We ran r2SCAN on MnNiSe2O8 (space group P-3m1) (remark: not the ground state) and found that its polycrystalline shear modulus in the Voigt-Reuss-Hill approximation is 31.02 GPa, its polycrystalline Young's modulus (Hill) is 84.11 GPa, its elastic tensor component C11 is 189.1 GPa, its elastic tensor component C12 is 92.25 GPa, its elastic tensor component C13 is 62.87 GPa and its elastic tensor component C33 is 108.3 GPa.
When In2Ga2BAs5 (space group R3m) is calculated with HSE06, the electronic density of states near the Fermi level (within about 0.2 eV) is 0.024 states/eV per atom.